- Rb$_2$Na$_2$MgZn$_3$As$_4$ in Fmm2, #42, under an applied pressure of 4.5 GPa: LDA calculated minimum direct energy gap 0.596 eV